At the HSE06 on r2SCAN geometries level, nickel interstitial in hydrogenated SiCN glass, 21 at.% hydrogen (charge +2, Fermi level at mid-gap, mean over cells' lowest sites) (remark: not checked against measurements; the glass is a bond-switching model; the guest binds to a flaw of the glass in some cells; the glass settled further in some cells) shows a solution energy with a gas-phase Ni atom as reference of -1.74 eV.
According to HSE06 on r2SCAN geometries, an O atom (neighbours Ga at 1.86 Å (which has 4 O), Ga at 1.87 Å (5 O), Ga at 1.91 Å (4 O); 3.06 Å from the defect) at an O vacancy (charge +2; the missing O was bonded to 2 Ga; nearest metals Ga at 1.9 Å, Ga at 2.7 Å, Ga at 2.8 Å, In at 2.8 Å and Ga at 3.1 Å) in amorphous indium gallium oxide with an atomic In:Ga ratio of 1:2 (remark: such values missed their lab check; a learned potential made the glass) has a NQCC C_Q for ¹⁷O of 4.69 MHz and a η_Q of 0.32.
At the hybrid DFT (HSE06) level, the vacancy-Mg pair (v_P–Mg_Ga) in GaP (gallium monophosphide) (charge +1, spin 1/2, about C3v symmetry, nucleus: P with 4 Ga at 2.36 to 2.37 Å, 5.78 Å from the atom with the most spin, mean of 3 alike) (remark: this charge is never the stable one; the isotropic part lacks core polarization) shows a ³¹P isotropic hyperfine interaction a_iso of 8.85 MHz and a b(³¹P) (A∥ = a + 2b) of 2.62 MHz.
According to LAK on r2SCAN geometries, an H that isn't a hydroxyl's at an O vacancy holding one H (charge 0; with one electron trapped on metals) in amorphous InGaZnO4 of low density (5.53 g/cm³) (remark: not checked against measurements; a learned potential made the glass; such forms are almost never the stable ones; most sites may ionize in a larger cell; some sites aren't minima in HSE06) has a mean isotropic hyperfine coupling constant of ¹H over the 6 sites bonded to 1 In and 1 Zn of 97 MHz and an isotropic ¹H hyperfine coupling, mean over the 3 sites where it's bonded to 2 Zn of 126 MHz.
At the r2SCAN+rVV10 level, a C atom (in a molecule with no bond to the surface; bonded to 3 H and Al; one of 3 alike) of intact adsorbed Al2Me6 on hydroxylated α-Al₂O₃(0001) termination with 15.3 μ-OH/nm² (coverage 0.73 per nm²) (remark: partly dissociated, with a bond stretched by over 18%) shows a C-H bond length (min) of 1.09 Å, a largest bond length d(C–H) of 1.10 Å, a carbon–aluminum bond length of 1.98 Å and a height z (z = 0 at the top heavy atom of the adsorbate-free surface) of 3.1 Å.
At the G0W0 from r2SCAN + r2SCAN+rVV10 relaxation energies level, interstitial P in rock-salt PbSe (Fm-3m) (remark: a lower state may be missing; spin-orbit coupling matters here, and is left out; not converged with the cell's size; not checked against measurements) shows a trap level E_t − E_v (-/0) of 0.36 eV.
According to r2SCAN+rVV10, the reaction O-Mn(iPr-amd)* + H2S → O-Mn(SH)* + HiPr-amd (co-reactant's ligand exchange; following O-H* + Mn(iPr-amd)2 → O-Mn(iPr-amd)* + HiPr-amd; the grafted Mn is bonded to one O and one OH of the surface; iPr-amd = N,N'-diisopropylacetamidinato) on α-cristobalite SiO₂(101) terminated by 4.9 non-geminal single silanol groups per nm² (1.63 nm² cell) has a Bader charge of the reacting Mn atom at the transition state of 1.44 e, a Bader charge of the reacting S atom at the transition state of -0.27 e and a Bader charge of the reacting H atom at the transition state of 0.22 e.
According to DFT (r2SCAN), a N interstitial (Nᵢ) in ordered Hf₀.₅Zr₀.₅O₂ (Pc) (net spin 1 μB at charge +2 and 0 μB at charge +1, in a metastable form at charge +1) has a mass-weighted displacement ΔQ between charge states +2 and +1 of 2.49 amu^½ Å and a largest single-atom relaxation between charge states +2 and +1 of 0.25 Å.
According to r2SCAN with half a core hole, an O atom (neighbours Zn at 1.86 Å (which has 4 O), In at 2.08 Å (6 O), In at 2.14 Å (4 O); 2.7 Å from the defect) at an O vacancy (charge 0; the missing O was bonded to 2 In, 1 Ga and 1 Zn; nearest metals In at 1.4 Å, Ga at 1.7 Å, In at 2.5 Å, Zn at 2.6 Å and In at 3.5 Å) in amorphous 10:1:1 indium-gallium-zinc oxide (1 eV broadening, energy scale calibrated to ZnO's measured peak) (remark: such values missed their lab check; a learned potential made the glass) has an O K-edge XANES onset energy at σ = 0.25 Mb of 531.21 eV, a spectral centroid E_c of the oxygen K-edge absorption in the range 528 to 548 eV of 538.49 eV, an O K-edge XAS peak position (1st of 3 peaks) of 533.1 eV, an energy of the 2nd of 3 maxima in the oxygen K-edge X-ray absorption spectrum of 535.2 eV and an E_peak (O K-edge absorption, peak 3 of 3) of 539.2 eV.
At the hybrid DFT (HSE06) level, a substitutional Re impurity at the Zn site (Re_Zn) in ZnO (zinc monoxide) (net spin 1 μB at charge +4 and 2 μB at charge +3) (remark: an unsure charge correction; such values missed their lab check) shows an emission FWHM at 0 K for electron capture in charge state +4 of 0.46 eV.
At the hybrid DFT (HSE06) level, an O atom (bonded to 1 Si at 1.64 Å, 1 In at 2.11 Å and 1 Zn at 2.18 Å; 2.9 Å from the defect's centre; 0.4 Å into the amorphous InGaZnO4 from the interface) at N on O's site with added H (charge 0; 0.6 Å into the amorphous InGaZnO4 from the interface) in a stack of SiO₂ on InGaZnO₄ (both amorphous, model 2) (remark: one small model of the interface) shows an IAO partial charge on O in the ground state of -0.98 e.
According to G0W0@ωB97X-D3(BJ)//ωB97X-D3(BJ), gaseous RuCp(CO)2 (name: dicarbonyl(cyclopentadienyl)ruthenium) (remark: not checked against measurements) has a vertical ionization energy from occupied level 1 (counted from the HOMO, degenerate levels as one) of 7.2 eV, a vertical ionization energy from occupied level 2 (counted from the HOMO, degenerate levels as one) of 8.1 eV, a vertical ionization energy from occupied level 3 (counted from the HOMO, degenerate levels as one) of 8.5 eV, a vertical ionization energy from occupied level 4 (counted from the HOMO, degenerate levels as one) of 8.7 eV, a vertical ionization energy from occupied level 5 (counted from the HOMO, degenerate levels as one) of 9.1 eV and a vertical ionization energy from occupied level 6 (counted from the HOMO, degenerate levels as one) of 9.4 eV.
According to r2SCAN+rVV10//rev-vdW-DF2, loss of the cyclic C(CH₂)CHCHCHCH ligand from adsorbed Ir(cyclo-C(CH₂)CHCHCHCH) to the Ir(100) surface, leaving Ir* (remark: the same calculation in rev-vdW-DF2 missed its lab check; an adsorbate's ring lies on the surface, and has nearly left its metal) has an activation energy (E_a) relative to the adsorbed reactant state of 1.49 eV.
At the ωB97M-V/SMD//B3LYP-D4 level, the aqueous cleavage of the Ta-N bond of TaO(OH)2-NHTaO(OH)2 (a cluster model of the oxidised surface of a nitride of Ta) by HF2⁻ (3 further explicit waters, etchant at 1 mol/L, a path on which the metal first binds the new group) (remark: this method missed its lab check; the metal has fewer neighbors than in many solids, so may react far more easily than its film; the metal may hold too few waters; ωB97M-V's barriers on metals are below measured ones; forms with a further bridge, which can be much lower, were left out) shows an electronic part (gas phase) of the Gibbs activation barrier at 25 °C of 60.0 kJ/mol, a continuum solvation term of the activation Gibbs energy ΔG‡ at 25 °C of -9.6 kJ/mol, a contribution of the zero-point energy change to the free energy of activation at 25 °C of -3.8 kJ/mol, a thermal enthalpy contribution to ΔG‡ at 25 °C of 0.3 kJ/mol and an entropy correction (-TΔS) to the Gibbs activation energy at 25 °C of -1.0 kJ/mol.
According to HSE06 on r2SCAN geometries, an O atom (bonded to 2 In, 1 Ga and 1 Zn; 3.40 Å from the defect) at an O vacancy (charge 0; the missing O was bonded to 2 In and 2 Zn; nearest metals Zn at 1.4 Å, Zn at 1.5 Å, In at 2.4 Å, In at 2.6 Å and Zn at 3.6 Å) in amorphous 3:1:1 indium-gallium-zinc oxide (remark: such values missed their lab check; a learned potential made the glass) has a NQCC C_Q for ¹⁷O of 3.26 MHz.
According to PBEsol + non-self-consistent spin-orbit coupling on rescaled r2SCAN geometries, a free-standing 0.39 nm thick (0001) film of Al3Ir (P63/mmc) (3 atomic layers, both faces Al-terminated and cut 1.32 Å above the next Al/Ir layer, 300 K, current along [11-20]) (remark: not checked against measurements; run without spin, though it may be magnetic) has a width-normalized ballistic conductance of 3.77 G₀/nm, a Sharvin conductance per unit area of 0.756 ×10¹⁵ S/m², a ballistic conductance per unit area relative to bulk of 2.83 and an electrical conductivity normalized to the bulk value for the same constant relaxation time of 1.51.
According to rev-vdW-DF2, CH₃CH(CH₃)NC(CH₃)N* → CH₃CH(CH₃)NCCH₃* + N*, Al/Cu-terminated θ-CuAl₂(101) (remark: the surface itself rearranges) has a length of the breaking C-N bond in the transition state of 1.96 Å, a magnitude of the TS imaginary frequency with the slab atoms held fixed of 350 cm^-1, a net Bader charge on the adsorbate in the activated complex of -2.70 e and a zero-point energy correction to the forward activation energy of -0.07 eV.
According to rev-vdW-DF2, the band of the bend of OH bonded to two Hf (the higher in wavenumber of 2 such; one mode per cell) at the reacting site before the step O-H* + AlMe3 → O-AlMe2* + CH4 on HfO₂(1̄11) (monoclinic, hydroxylated, terminal OH 2.3/nm², bridging OH 2.3/nm²) (1.3 nm² cell) (remark: such values missed their lab check in r2SCAN+rVV10) has a harmonic wavenumber of 1080 cm^-1.
At the harmonic transition-state theory on RPBE//rev-vdW-DF2 level, cleavage of SiH₂Cl₂* into SiH₂Cl* + Cl* on a CoSi₂(111) slab terminated by Si and pre-covered by 1.8 PF₃ per nm² (1.12 nm² cell) shows a log10 of the reverse rate coefficient in s⁻¹ per surface site at 300 °C, for unit coverages of the reacting species of 1.5 and a log10 γ (reaction probability per gas-phase collision with the surface, no blocking by the layer, 300 °C) of -14.0.
At the LAK ΔSCF on r2SCAN geometries level, an O atom (neighbours Ga at 1.86 Å (which has 4 O), Ga at 1.89 Å (6 O), In at 2.17 Å (6 O)) in amorphous indium gallium oxide with an atomic In:Ga ratio of 2:1 (defect-free, quenched sample 8) (remark: not checked against measurements; a learned potential made the glass) shows a ΔBE(O 1s) relative to the O mean in the defect-free film of 0.27 eV.
At the rev-vdW-DF2 level, the reaction SiH2I2* → SiH2I* + I* on Si-terminated C54-TiSi2(111) precovered with 3.9 (Cp) per nm² (1.82 nm² cell) (remark: this method missed its lab check on clean surfaces' barriers; an adsorbed state may be short-lived; it may split as it lands; the layer has a lower arrangement that the search missed; the barrier may be far too high, as the top wasn't joined to the reactant; no saddle, as the path falls straight to the products) shows a barrier along the proposed path, relative to the adsorbed reactant of 0.79 eV.
According to G0W0@ωB97X-D3(BJ)//ωB97X-D3(BJ), gaseous SnH(NH2) (name: amidohydridotin) has a vertical ionization energy from occupied level 1 (counted from the HOMO, degenerate levels as one) of 8.8 eV.
At the rev-vdW-DF2 level, SiH3SiH2SiH2 adsorbed on Si-terminated PtSi(011) (axes b < a < c) precovered with 3.8 CH2CHCH2 per nm² (1.58 nm² cell) shows a total net Bader charge summed over the adsorbate atoms of 0.01 e, a change in surface work function after adsorption of 0.16 eV and a top harmonic vibrational frequency of the adsorbed species of 2170 cm^-1.
According to DFT (PBEsol), the band of the Si-H stretch of SiH bonded to three Si (2 modes per cell) at the reacting site before the step O-H* + O-MoO2Cl* → (O)2MoO2* + HCl (earlier: MoO2Cl2 binds at O-H and loses Cl as HCl) on OH/H-terminated Si(100)-(2×1) (one of each per dimer, all OH on the same side of the dimer row) (1.2 nm² cell) (remark: another conformer than in r2SCAN+rVV10) has a mean length of the bonds involved in the stretch of 1.506 Å.
According to hybrid DFT (HSE06), the Mg-Ca pair (Mg_Ga–Ca_Ga) in GaN (gallium mononitride) (charge -1, spin 1/2, about Cs symmetry, nucleus: N with 4 Ga at 1.93 to 1.97 Å, 2.9 Å from the atom with the most spin, mean of 2 alike) has a l = 1 component of the spin population in the atom's PAW sphere of 0.035 electrons.
According to HSE06 on r2SCAN+rVV10 geometries, a bilayer of GaSe-type Ga2SeTe (Se-Ga-Ga-Te from the bottom) in AbbA CbbC stacking (sites lettered from the bottom, anions in capitals) (remark: not checked against measurements) has a calculated E_g of 1.72 eV.
At the hybrid DFT (HSE06) level, a substitutional Co impurity at the Ti site (Co_Ti) in tetragonal strontium titanium trioxide (charge +1, spin 1, about C1 symmetry, nucleus: O with 1 Ti at 1.88 Å, 1 Co at 1.99 Å and 3 Sr at 2.68 to 2.77 Å, 1.99 Å from the atom with the most spin) (remark: a lower, rearranged state exists; some of the distortion may be the host's own) shows a principal component of A(¹⁷O) with the smallest absolute value of -5.46 MHz, an intermediate-magnitude principal value of the ¹⁷O hyperfine tensor of -6.80 MHz, a ¹⁷O principal hyperfine coupling constant (largest in magnitude) of -7.27 MHz and a core-polarization contribution to the ¹⁷O isotropic hyperfine coupling constant of -1.28 MHz.
At the DFT (r2SCAN) level, an O atom (bonded to 2 Ga and 1 Zn; 2.80 Å from the defect) at an O vacancy holding two H (charge 0; as two H on metals; the missing O was bonded to 2 Ga and 1 Zn; nearest metals Ga at 1.7 Å, Ga at 2.0 Å, Zn at 2.4 Å, Zn at 3.0 Å and Zn at 3.3 Å) in amorphous gallium zinc oxide with an atomic Ga:Zn ratio of 1:1 (remark: such values missed their lab check; a learned potential made the glass) shows a NQCC C_Q for ¹⁷O of 5.26 MHz and a η_Q of 0.16.
According to PBEsol on r2SCAN geometries, a W interstitial (Wᵢ) in Ta₄N₅ (I4/m) (remark: not checked against measurements) has a solution energy of W relative to bulk W of 2.33 eV.
According to harmonic transition-state theory on r2SCAN+rVV10//rev-vdW-DF2, H transfer from adsorbed cyclo[CH₂CH₂CH₂CHCH₂CH₂CHCH] to the Pt(111) surface to form adsorbed cod (cod: 1,5-cyclooctadiene) (remark: the same calculation in rev-vdW-DF2 missed its lab check on barriers) has a log10 k_f(200 °C) in s⁻¹ of 5.4, a log10 k_f(300 °C) in s⁻¹ of 6.9, a log10 k_f(400 °C) in s⁻¹ of 7.9 and a log10 of the reverse rate coefficient in s⁻¹ per surface site at 300 °C, for unit coverages of the reacting species of 4.6.
According to DD-PBE0 on HSE06 geometries, a substitutional Au impurity at the Ga site (Au_Ga) in β-gallium sesquioxide (charge -1, spin 1/2, on the Ga site with 6 O at a mean 2.00 Å, about C1 symmetry, nucleus: Ga with 6 O at 1.94 to 2.10 Å, 3.16 Å from the atom with the most spin) (remark: the isotropic part lacks core polarization) has an isotropic hyperfine parameter a(⁶⁹Ga) of -20.1 MHz and a ⁶⁹Ga anisotropic hyperfine parameter b (A∥ = a + 2b) of -0.27 MHz.
According to RPBE on r2SCAN geometries, Cd solute in TiSi (titanium monosilicide) (Pnma) (rich limits set by the pure elements or spontaneous vacancies, ignoring other compounds) (remark: the same calculation in r2SCAN missed its lab check; this route is in doubt) has an equilibrium activation energy Q for diffusion via Si vacancies in the Ti-rich limit, measured from its lowest-energy site of 3.85 eV and a Q (V_Si mechanism, equilibrium, Si-rich, from the most stable site) of 5.70 eV.